Relaxed structures from a DFT study of Hf on Ge's site next to interstitial H in GeO2 (P3121)

They can include metastable forms and reference structures, such as a clean host or a free molecule. Learned potentials proposed many of the starting structures, and made any amorphous part.

A periodic cell (Ge41HHfO84, charge +1), relaxed in HSE06:
127
Lattice="-2.533 4.3873 -11.3955 12.6649 -4.3873 0 -10.1319 -8.7745 0" pbc="T T T"
Ge -3.723 -6.329 -11.388
Ge -1.123 -2.032 -11.361
Ge 3.896 -1.995 -11.366
Ge 1.463 2.375 -11.39
O -9.335 -4.877 -10.881
O -4.333 -4.786 -10.873
O -6.844 -0.46 -10.883
O 0.766 -4.893 -10.839
O -1.727 -0.506 -10.794
O 3.316 -0.462 -10.818
O 8.316 -0.29 -10.716
O 1.263 -7.548 -10.073
O -3.899 -7.366 -9.992
O -6.326 -3.066 -10.023
O -1.221 -3.112 -10
O 3.812 -3.1 -10.035
O -3.745 1.152 -10.05
O 1.304 1.291 -10.038
Ge -10.349 -4.432 -9.536
Ge -5.313 -4.377 -9.487
Ge -0.204 -4.416 -9.474
Ge 4.844 -4.4 -9.51
Ge 2.309 -0.004 -9.464
Ge -2.723 -0.102 -9.419
Ge 7.263 0.146 -9.4
O -6.346 -5.671 -8.956
O 3.804 -5.686 -8.982
O 6.304 -1.247 -8.974
O -1.248 3.027 -9.028
O -1.243 -5.695 -8.925
O -3.713 -1.416 -8.885
O 1.275 -1.291 -8.919
O -9.395 -3.944 -8.163
O 5.859 -3.908 -8.182
O -4.318 -3.989 -8.106
O 0.787 -3.94 -8.122
O -1.763 0.434 -8.07
O 3.298 0.473 -8.116
O -1.899 -8.239 -8.014
Ge -6.229 -6.758 -7.597
Ge 3.89 -6.794 -7.641
Ge 1.365 -2.396 -7.572
Ge 6.437 -2.363 -7.635
Ge -1.154 1.998 -7.615
Ge -1.186 -6.73 -7.529
Ge -3.696 -2.482 -7.51
O -4.594 -7.022 -7.059
O -7.134 -2.623 -7.115
O 8.09 -2.552 -7.122
O 0.481 1.782 -7.074
O 0.445 -7.039 -7.021
O 3.001 -2.619 -7.034
O -2.096 -2.756 -6.873
O 0.481 -10.478 -6.286
O 3.012 -6.175 -6.268
O -7.124 -6.127 -6.237
O -2.077 -6.059 -6.191
O -4.628 -1.811 -6.203
O 0.445 -1.791 -6.213
O 5.568 -1.784 -6.247
Ge 8.968 -1.91 -5.763
Ge -8.76 -6.386 -5.705
Ge -3.715 -6.377 -5.701
Ge 1.392 -6.414 -5.703
Ge 6.378 -6.397 -5.726
Ge 3.933 -1.987 -5.705
Ge -1.16 -2.021 -5.607
O -1.767 -9.165 -5.179
O -4.389 -4.855 -5.193
O 0.783 -4.858 -5.185
O 5.796 -4.858 -5.177
O 3.386 -0.415 -5.2
O 3.287 -9.25 -5.145
O -1.793 -0.493 -5.083
O -8.85 -7.512 -4.375
O -6.458 -3.126 -4.389
O 8.868 -2.994 -4.397
O 1.31 -7.458 -4.312
O -3.784 -7.439 -4.322
O 3.833 -3.06 -4.332
O -1.142 -3.043 -4.147
Ge -5.45 -4.443 -3.885
Ge 2.362 0.006 -3.859
Ge 2.318 -8.774 -3.78
Ge -2.754 -8.741 -3.805
Ge -0.107 -4.435 -3.767
Ge 4.851 -4.365 -3.798
Ge 9.826 -4.302 -3.817
O 8.679 -5.548 -3.352
O 1.424 -1.384 -3.391
O -6.404 -5.751 -3.282
O 6.361 -1.268 -3.266
O 1.276 -10.06 -3.24
O -1.192 -5.657 -3.2
O 3.812 -5.641 -3.232
H -1.752 -2.689 -2.62
O -4.46 -3.899 -2.541
O 5.888 -3.909 -2.471
O -6.845 -8.346 -2.444
O -1.753 -8.3 -2.446
O 3.332 -8.303 -2.442
O 0.884 -3.949 -2.42
O 10.794 -3.905 -2.415
Ge -3.986 -2.321 -2.08
Ge 1.594 -2.408 -2
Ge 1.326 -11.143 -1.878
Ge -6.246 -6.809 -1.898
Ge -1.136 -6.787 -1.866
Ge 3.924 -6.76 -1.902
Ge 6.476 -2.367 -1.92
O -2.2 -2.53 -1.739
O 2.955 -11.438 -1.351
O -4.604 -7.006 -1.368
O 5.579 -6.959 -1.379
O 3.191 -2.673 -1.399
O 8.112 -2.604 -1.378
O 0.491 -7.035 -1.315
O 0.62 -1.715 -0.735
O -7.153 -6.18 -0.555
O -2.071 -6.125 -0.552
O -4.502 -10.532 -0.521
O 0.458 -10.508 -0.509
O 3.041 -6.18 -0.518
O 8.091 -6.184 -0.546
Ge 3.881 -10.815 -0.009
Ge -3.703 -6.393 -0.006
Hf -1.139 -1.922 -0.039

A periodic cell (Ge41HHfO84, charge +1), relaxed in DD-r2SCAN (33.9% exact exchange):
127
Lattice="-2.4979 4.3265 -11.2657 12.4895 -4.3265 0 -9.9916 -8.653 0" pbc="T T T"
Ge -3.666 -6.226 -11.258
Ge 1.45 2.353 -11.264
Ge -1.1 -1.987 -11.23
Ge 3.854 -1.954 -11.232
O -9.212 -4.796 -10.767
O -4.284 -4.701 -10.758
O -6.762 -0.44 -10.771
O 0.746 -4.808 -10.726
O -1.723 -0.48 -10.682
O 3.268 -0.436 -10.702
O 8.192 -0.241 -10.6
O 1.241 -7.426 -9.949
O -3.861 -7.241 -9.866
O -6.25 -3.009 -9.904
O -1.21 -3.049 -9.877
O 3.748 -3.045 -9.912
O -3.73 1.152 -9.913
O 1.274 1.286 -9.921
Ge -10.219 -4.374 -9.43
Ge -0.215 -4.355 -9.368
Ge -5.257 -4.316 -9.38
Ge 4.762 -4.343 -9.403
Ge 2.263 -0.003 -9.359
Ge -2.713 -0.099 -9.315
Ge 7.143 0.152 -9.287
O -6.272 -5.606 -8.86
O 3.746 -5.63 -8.887
O 6.211 -1.244 -8.88
O -1.245 2.969 -8.935
O -1.234 -5.633 -8.831
O -3.676 -1.415 -8.794
O 1.253 -1.293 -8.831
O -9.267 -3.916 -8.066
O 5.773 -3.872 -8.085
O -4.265 -3.955 -8.01
O 0.772 -3.905 -8.024
O -1.75 0.409 -7.977
O 3.244 0.451 -8.018
O -1.883 -8.141 -7.911
Ge 3.853 -6.724 -7.557
Ge 6.361 -2.346 -7.551
Ge -6.135 -6.677 -7.511
Ge 1.361 -2.379 -7.49
Ge -1.131 1.954 -7.532
Ge -1.157 -6.652 -7.443
Ge -3.634 -2.466 -7.428
O -4.512 -6.926 -6.985
O -7.008 -2.597 -7.043
O 2.984 -2.586 -6.964
O 7.999 -2.52 -7.045
O 0.492 1.753 -7.006
O 0.462 -6.947 -6.95
O -2.041 -2.716 -6.813
O 0.495 -10.337 -6.208
O 3 -6.102 -6.191
O -7.008 -6.043 -6.159
O 5.513 -1.756 -6.173
O -2.026 -5.973 -6.114
O -4.54 -1.792 -6.124
O 0.464 -1.761 -6.143
Ge 6.302 -6.3 -5.661
Ge 8.855 -1.873 -5.694
Ge -8.633 -6.289 -5.643
Ge -3.653 -6.276 -5.637
Ge 1.391 -6.32 -5.641
Ge -1.129 -1.983 -5.55
Ge 3.891 -1.947 -5.642
O 3.234 -9.11 -5.093
O -1.745 -9.023 -5.123
O -4.336 -4.774 -5.141
O 0.78 -4.78 -5.137
O 5.712 -4.779 -5.127
O 3.329 -0.398 -5.146
O -1.775 -0.48 -5.027
O -8.742 -7.399 -4.322
O -3.739 -7.323 -4.268
O 1.285 -7.344 -4.256
O -6.378 -3.071 -4.333
O 3.775 -3.005 -4.278
O 8.739 -2.942 -4.338
O -1.13 -3.003 -4.112
Ge -2.73 -8.622 -3.761
Ge -5.393 -4.389 -3.842
Ge 4.773 -4.308 -3.756
Ge 9.675 -4.25 -3.77
Ge 2.308 -0.001 -3.816
Ge 2.273 -8.657 -3.734
Ge -0.114 -4.384 -3.734
O 1.387 -1.384 -3.358
O -6.325 -5.697 -3.256
O 8.549 -5.493 -3.313
O 1.249 -9.941 -3.208
O -1.178 -5.607 -3.179
O 3.751 -5.58 -3.203
O 6.263 -1.269 -3.237
H -1.712 -2.656 -2.604
O -4.413 -3.871 -2.503
O -6.763 -8.254 -2.41
O -1.739 -8.206 -2.408
O 3.281 -8.206 -2.406
O 0.86 -3.915 -2.389
O 5.803 -3.876 -2.438
O 10.639 -3.874 -2.376
Ge 1.578 -2.394 -1.978
Ge -3.925 -2.312 -2.049
Ge 1.312 -11.007 -1.853
Ge -6.153 -6.735 -1.88
Ge 3.88 -6.68 -1.879
Ge 6.395 -2.351 -1.899
Ge -1.111 -6.711 -1.845
O -2.156 -2.511 -1.728
O -4.523 -6.918 -1.362
O 5.523 -6.862 -1.367
O 3.166 -2.641 -1.394
O 8.02 -2.572 -1.367
O 2.93 -11.285 -1.339
O 0.504 -6.941 -1.304
O 0.637 -1.694 -0.712
O -4.421 -10.387 -0.51
O 0.467 -10.357 -0.498
O -7.035 -6.095 -0.546
O 3.017 -6.09 -0.506
O 8.001 -6.102 -0.527
O -2.025 -6.039 -0.542
Ge 3.836 -10.652 -0.009
Ge -3.645 -6.294 -0.01
Hf -1.126 -1.873 -0.033

A periodic cell (Ge41HHfO84, charge +1), relaxed in r2SCAN:
127
Lattice="-2.4937 4.3191 -11.3492 12.4683 -4.3191 0 -9.9746 -8.6383 0" pbc="T T T"
Ge -3.653 -6.207 -11.34
Ge -1.093 -1.973 -11.315
Ge 3.853 -1.941 -11.313
Ge 1.447 2.359 -11.343
O -9.199 -4.745 -10.866
O -4.272 -4.652 -10.857
O -6.755 -0.4 -10.876
O 0.75 -4.751 -10.831
O -1.721 -0.435 -10.791
O 3.267 -0.391 -10.807
O 8.189 -0.206 -10.697
O 1.208 -7.383 -9.991
O -6.278 -2.986 -9.959
O 3.707 -3.017 -9.956
O -3.763 1.171 -9.984
O 1.233 1.304 -9.968
O -3.885 -7.209 -9.918
O -1.243 -3.021 -9.925
Ge -10.214 -4.362 -9.494
Ge 4.744 -4.335 -9.471
Ge -5.257 -4.307 -9.45
Ge -0.223 -4.344 -9.439
Ge -2.725 -0.094 -9.395
Ge 2.251 -0.002 -9.429
Ge 7.132 0.155 -9.355
O 3.702 -5.636 -8.971
O 6.177 -1.259 -8.969
O -1.283 2.952 -9.016
O -6.3 -5.61 -8.944
O -1.262 -5.644 -8.924
O -3.715 -1.43 -8.9
O 1.218 -1.311 -8.924
O -4.253 -3.986 -8.05
O -9.248 -3.949 -8.097
O 0.77 -3.937 -8.057
O 5.767 -3.905 -8.12
O 3.243 0.41 -8.055
O -1.863 -8.168 -7.95
O -1.754 0.37 -8.019
Ge -6.12 -6.673 -7.565
Ge 3.857 -6.721 -7.61
Ge 6.357 -2.348 -7.605
Ge -1.13 1.94 -7.587
Ge -1.139 -6.648 -7.501
Ge -3.622 -2.463 -7.495
Ge 1.365 -2.381 -7.546
O -4.471 -6.94 -7.057
O -6.954 -2.612 -7.12
O 8.019 -2.542 -7.113
O 0.522 1.723 -7.084
O 0.508 -6.953 -7.028
O 3.016 -2.604 -7.04
O -1.997 -2.722 -6.905
O 0.529 -10.31 -6.221
O 3.042 -6.071 -6.205
O -6.967 -6.015 -6.181
O -4.493 -1.759 -6.155
O 0.502 -1.727 -6.166
O 5.539 -1.727 -6.195
O -1.983 -5.944 -6.142
Ge -8.619 -6.274 -5.687
Ge -3.635 -6.262 -5.681
Ge 1.404 -6.302 -5.68
Ge 6.305 -6.28 -5.705
Ge 3.89 -1.937 -5.682
Ge 8.844 -1.868 -5.728
Ge -1.122 -1.964 -5.601
O 3.228 -9.056 -5.157
O -1.735 -8.971 -5.175
O -4.319 -4.729 -5.203
O 0.793 -4.732 -5.192
O 5.711 -4.73 -5.189
O 3.318 -0.362 -5.2
O -1.769 -0.433 -5.091
O -8.774 -7.372 -4.33
O 6.076 -7.367 -4.345
O -3.763 -7.293 -4.275
O 1.251 -7.313 -4.263
O 3.737 -2.985 -4.287
O 8.684 -2.921 -4.335
O -1.159 -2.989 -4.138
Ge -5.393 -4.391 -3.877
Ge -2.734 -8.61 -3.783
Ge 2.261 -8.646 -3.762
Ge -0.121 -4.385 -3.763
Ge 4.76 -4.304 -3.784
Ge 9.648 -4.247 -3.791
Ge 2.287 -0.001 -3.84
O 8.5 -5.511 -3.366
O 1.339 -1.398 -3.394
O 1.213 -9.948 -3.258
O -6.354 -5.717 -3.311
O 3.71 -5.593 -3.252
O 6.213 -1.286 -3.281
O -1.212 -5.626 -3.235
H -1.699 -2.647 -2.656
O -4.409 -3.92 -2.495
O -6.758 -8.28 -2.401
O -1.737 -8.237 -2.394
O 3.28 -8.236 -2.399
O 0.838 -3.939 -2.372
O 5.797 -3.913 -2.43
O 10.625 -3.912 -2.366
Ge -3.927 -2.33 -2.064
Ge 1.571 -2.394 -1.983
Ge 1.318 -10.998 -1.866
Ge -6.138 -6.733 -1.895
Ge -1.104 -6.709 -1.858
Ge 3.879 -6.678 -1.893
Ge 6.386 -2.356 -1.91
O -2.138 -2.526 -1.753
O 2.962 -11.285 -1.371
O -4.48 -6.929 -1.4
O 5.549 -6.869 -1.398
O 3.184 -2.663 -1.415
O 8.036 -2.59 -1.394
O 0.539 -6.952 -1.339
O 0.648 -1.669 -0.692
O -4.386 -10.347 -0.492
O 0.5 -10.313 -0.483
O -6.986 -6.057 -0.527
O 3.048 -6.056 -0.487
O 8.024 -6.08 -0.512
O -1.989 -5.999 -0.526
Ge 3.838 -10.62 -0.007
Ge -3.635 -6.274 -0.013
Hf -1.137 -1.861 -0.048
